Computed values

[r2SCAN ΔSCF] amorphous InZnO_x (In/Zn = 5/1), O atom (neighbours In at 2.10 Å (which has 5 O), In at 2.14 Å (5 O), In at 2.19 Å (5 O); 3.18 Å from the defect) at an O vacancy (charge +2; the missing O was bonded to 3 In; nearest metals In at 2.3 Å, In at 2.5 Å, In at 3.2 Å, In at 3.6 Å and In at 3.7 Å) (remark: not checked against measurements; a learned potential made the glass; includes a lasting rearrangement of the glass; without the cell's charged background, about 0.2 eV higher per unit of positive charge): core-electron binding energy shift ΔCEBE of O 1s from the O mean in the defect-free film = -0.02 eV
[DFT-r2SCAN] PtSi in #62, isolated [010] wire in vacuum, 1.35 nm in diameter,, 34-atom Pt17Si17 repeat unit: average change in bond distances from the unrelaxed bulk cut to the optimized geometry = 0.0 %, largest center-to-center distance between atoms across the nanowire = 12.4 Å
[DD-PBE0 on HSE06 geometries] 4H-SiC, Ag_{Si} center, 4H polytype, charge 0, spin 3/2, on the hexagonal site of Si, about C3v symmetry, nucleus: Si with 4 C at 1.84 to 1.89 Å, 3.11 Å from the atom with the most spin, mean of 6 alike (remark: the isotropic part lacks core polarization): ²⁹Si isotropic hyperfine coupling constant = 5.13 MHz, anisotropic part b of the silicon-29 hyperfine interaction (where A∥ = a + 2b) = -0.29 MHz
[DFT-r2SCAN] amorphous multicomponent oxide with In, Ga and Zn cations in a mole ratio of 1:4:1, O atom (bonded to 2 Ga and 1 Zn; 3.97 Å from the defect) at interstitial H (charge -1; as a hydroxyl; nearest metals Zn at 2.7 Å, In at 2.7 Å, In at 3.1 Å, Zn at 3.2 Å and Ga at 3.3 Å) (remark: not checked against measurements; a learned potential made the glass; metals trap two of the electrons, and in HSE06 such forms are almost never as stable as charge +1; without the cell's charged background, about 0.2 eV higher per unit of positive charge; with the core hole its sign may differ): initial-state contribution to the O 1s binding energy shift from the average over O atoms in the defect-free film = 0.46 eV, defect-induced initial-state shift in the O 1s binding energy of the same atom = 0.00 eV
[DD-PBE0 on HSE06 geometries] ferroelectric orthorhombic HfO2, nearest-neighbor Si_{Hf}–Si_{Hf} pair, charge -1, spin 1/2, about C1 symmetry, nucleus: O with 1 Si at 1.65 Å and 2 Hf at 2.19 to 2.21 Å, 1.65 Å from the atom with the most spin (remark: this charge is never the stable one; the electron may be partly the host's own): ¹⁷O hyperfine coupling (A_xx + A_yy + A_zz)/3 = -70.9 MHz, ¹⁷O dipolar hyperfine coupling T (A∥ = a_iso + 2T) = -12.0 MHz, electric quadrupole interaction constant eQV_zz/h of O-17 = 3.27 MHz, ∫(ρ↑ − ρ↓) dV over the atom's Voronoi cell = 0.073 electrons
[PBEsol on rescaled r2SCAN geometries] Ru2Al3 in #139, freestanding 1.31 nm (110) film, 6-atomic-layer film with current flowing along [1-10] at 300 K (remark: not checked against measurements): ballistic-limit G/W = 8.34 G₀/nm, Sharvin conductance per unit cross section G_Sh/A = 0.496 ×10¹⁵ S/m², ballistic G/A as a fraction of the bulk value = 0.957, conductivity normalised by its bulk value at the same constant τ = 0.585
[DFT-r2SCAN] RuSi in #221, Na_{Ru} center: net Bader charge of sodium = 0.74 e, magnetic moment on the Na atom = 0 μ_B, relaxation volume ΔV_rel = 5.2 Å³, minimum Na-Si distance = 2.59 Å, minimum Na-Ru distance = 2.92 Å
[transition-state theory on rev-vdW-DF2//r2SCAN+rVV10] HfF4(100), ligand transfer F* + TiCl4 → Cl* + TiFCl3, which hands Cl to a top Hf atom (originally bonded to 6 F; already with 2 Cl in place of as many F), 1.52 nm² cell (remark: r2SCAN+rVV10 missed its lab check on barriers; a higher saddle may lie on the way; other bonds change too; the barrier may be largely the molecule's release from another site; the products lie above the transition state; the saddle may be that of another motion): log10 of the pseudo-first-order rate constant in s⁻¹ per free site, from the gas at 1 Torr and 150 °C = -2.2, log10 of the pseudo-first-order rate constant in s⁻¹ per free site, from the gas at 1 Torr and 250 °C = -1.8, log10 of the pseudo-first-order rate constant in s⁻¹ per free site, from the gas at 1 Torr and 350 °C = -1.6, log10 k_ads→TS (s⁻¹) at 150 °C, adsorbed state as reactant = 5.4, log10 k_ads→TS (s⁻¹) at 250 °C, adsorbed state as reactant = 6.8, log10 k_ads→TS (s⁻¹) at 350 °C, adsorbed state as reactant = 7.7
[HSE06 ΔSCF on r2SCAN+rVV10 geometries] Al2O3 (amorphous, 7.2 surface OH per nm²), C atom (bonded to 2 H and 2 C; C-C 1.52 to 1.53 Å) of intact adsorbed BuPO3H2, θ = 0.45 nm⁻² (remark: not checked against measurements; one small patch, and a learned potential made the glass; the surface is metastable, as it has a lower form): core-level C 1s binding-energy shift (relative to C bonded to 2 H and 2 C in gaseous BuPO3H2, 1.52 and 1.52 Å from its heavy neighbours) = -0.68 eV
[LAK on r2SCAN geometries] Te-doped GaP (F-43m, 3.9×10²⁰ cm⁻³, 1.56% of P sites substituted), without spin-orbit coupling, periodic arrangement of neutral dopant atoms, undoped bulk r2SCAN cell dimensions (remark: the same calculation in HSE06 missed its lab check): optical effective mass m*_opt from rigidly filling the undoped host's conduction band with as many electrons = 0.400 m_e, unscreened plasma energy of the undoped host in the rigid-band approximation at the same electron concentration = 1.15 eV
[r2SCAN+rVV10] Ba-substituted polar orthorhombic HfO2 with Ba on 6.25% of cation sites and 3.12% of the O sites vacant to compensate it, (111) thin film, in-plane biaxial strain +2%, one Hf30Ba2O62 quasirandom supercell, homogeneous ferroelectric switching along the Pbcm path in which O²⁻ penetrates the cation planes (remark: this method missed its lab check; real films switch at far lower fields): E_c (intrinsic, max. path slope, forward) = 16.1 MV/cm, intrinsic E_c from the steepest slope of the path (backward) = 16.5 MV/cm
[RPBE on r2SCAN geometries] OsAl in #221, Au diffusion via vacancies, Os-substitutional, in a pair with V_Os, rich limits at Δμ_i = 0 or zero vacancy formation energy, whichever is reached first, without other compounds (remark: the same calculation in r2SCAN missed its lab check; an upper bound; diffusion in real samples may be far faster): activation energy of diffusion with equilibrium vacancies, Os-rich = 3.96 eV, activation energy of diffusion with equilibrium vacancies, Al-rich = 3.23 eV
[r2SCAN+rVV10//rev-vdW-DF2] reaction Rh(EtCp)(cod)* → Rh(cyclo[C(CHCH3)CHCHCHCH])(cod)* + H* on Rh(111) precovered with 5.7 NH per nm², 1.57 nm² cell, cod: 1,5-cyclooctadiene (remark: the same calculation in rev-vdW-DF2 missed its lab check on clean surfaces' barriers; the slab's lower magnetic state isn't used; it binds differently on the clean surface): difference in gas-referenced transition-state energy between the covered and clean surfaces (covered − clean) = 1.44 eV
[HSE06 on r2SCAN+rVV10 geometries] tetragonal (P42/nmc) Hf0.25Zr0.75O2 with Gd on 12.5% of the cation sites and compensating vacancies on 3.12% of the O sites, stress-free, one quasi-random Zr21Hf7Gd4O62 cell (remark: not checked against measurements; 4f levels left out): theoretical band gap (counting any defect levels) = 5.6 eV
[r2SCAN+rVV10] RuCpEt(CO)2 adsorbed on bare θ-TaN(0001), ending in Ta, associative (non-dissociative) adsorption at 1.12 nm⁻² (remark: partly dissociated, with a bond stretched by over 18%; the surface is metastable, as it has a lower form; at best metastable, as a reacted form is lower in r2SCAN+rVV10): molecular deformation energy on adsorption = 11.15 eV, interaction energy of adsorbate and substrate frozen in their adsorbed geometries = -18.50 eV, E_ads,nl (nonlocal dispersion part of the adsorption energy) = -1.34 eV
[DFT-HSE06] cuprite (Cu2O), Zn_{Cu} center, spin magnetic moments of 0 and 1 μB in charge states +1 and 0, respectively (remark: other motions may carry the capture; such barriers missed their lab check, and real ones can be far lower): nonradiative electron capture barrier in the Marcus approximation, charge state +1 before capture = 0.11 eV
[DFT-r2SCAN] MgAl2O4 spinel in Fd-3m, Ni on Al's site: N_unpaired (q = +1) = 0.0, N_unpaired (q = 0) = 1, N_unpaired (q = -1) = 2, m_loc(Ni), q = 0, PAW-sphere projection = 0.83 μ_B, m_loc(Ni), q = -1, PAW-sphere projection = 1.63 μ_B
[r2SCAN+rVV10] ZrO2 with the monoclinic P21/c structure and dual cation substitution by La (6.25%) and Ta (6.25%), film constrained in plane to the (001) net of the polar phase, biaxially strained by +2%, own lowest-energy orientation, alloy modeled by one Zr28La2Ta2O64 SQS (remark: not checked against measurements): relative energy with respect to the ferroelectric Pca2_1 film = -46.4 meV per formula unit
[r2SCAN+rVV10] otherwise clean GaP(110) surface, reaction CH3* + H* → CH4(g) (recombinative desorption) at two bonded surface atoms (Ga-CH3 and P-H), calculated in a cell of 1.25 square nanometers (remark: its k-points omit Γ, so the gap may be too wide): theoretical electronic gap of the thin slab model with its surface states prior to the reaction step = 1.90 eV, theoretical thin-slab band gap including surface states at the transition state = 1.93 eV, theoretical E_gap (thin slab, incl. surface states, after reaction, any gas product removed) = 1.88 eV
[HSE06 on r2SCAN geometries] amorphous Ga-Zn oxide (Ga:Zn = 5:1), O atom (bonded to 3 Ga; 2.15 Å from the defect) at interstitial H (charge -1; as a hydroxyl; nearest metals Ga at 2.4 Å, Ga at 2.5 Å, Zn at 2.8 Å, Ga at 2.9 Å and Ga at 3.0 Å) (remark: such values missed their lab check; a learned potential made the glass; metals trap two of the electrons; includes a lasting rearrangement of the glass): C_Q(¹⁷O) = 5.18 MHz
[PBEsol on HSE06 geometries] wurtzite AlN in P63mc, Ru on Al's site, charge +2, spin 1/2, about Cs symmetry, nucleus: N with 3 Al at 1.95 to 1.96 Å and 1 Ru at 1.96 Å, 1.96 Å from the atom with the most spin: isotropic part of the nitrogen-14 hyperfine tensor = -0.01 MHz, axial part b of the ¹⁴N hyperfine interaction (A∥ = a_iso + 2b) = 3.99 MHz, ¹⁴N NQCC = 2.29 MHz, ∫(ρ↑ − ρ↓) dV over the atom's Voronoi cell = 0.068 electrons
[DFT-r2SCAN] cubic SrTiO3 (Pm-3m) with a 6.25% Nb fraction on the Ti sublattice (1.0×10²¹ cm⁻³), without spin-orbit coupling, periodic arrangement of neutral dopant atoms, undoped bulk r2SCAN cell dimensions (remark: not checked against measurements; forms that distort the whole host were lower): impurity scattering potential for electrons (rms matrix element times cell volume) at q = 0.80 Å⁻¹ and 0.09 eV from the conduction band edge = 23 eV Å³
[r2SCAN+rVV10] F/Si0.5Ge0.5(100)-(2×1) at a coverage of one F on each dimer atom, etch step H(g) → H (on the site's neighbour Si), with the surface's Si-Si parted (the first reaction of H• near the Ge-Si back bond of (*Ge)(*Si)(*SiF)GeF), near the site: one Si that starts bonded to Si at 2.34, Si at 2.37, Si at 2.37 and Ge at 2.40 Å, 1.22 nm² cell (remark: one random arrangement of the alloy): new Si-H bond length in the product = 1.51 Å
[DFT-r2SCAN] monoclinic ZrO2 in P21/c, F on O's site next to Sc on Zr's site, in its lowest form at each charge (remark: not checked against measurements): lowest eigenvalue of the elastic dipole tensor in charge state 0 (positive for lattice expansion) = -3.2 eV, second-largest principal component of the elastic dipole tensor for charge state 0 (positive if the defect expands the lattice) = -0.3 eV, largest eigenvalue of the defect force-dipole tensor at charge 0 (positive when the defect expands the lattice) = 1.0 eV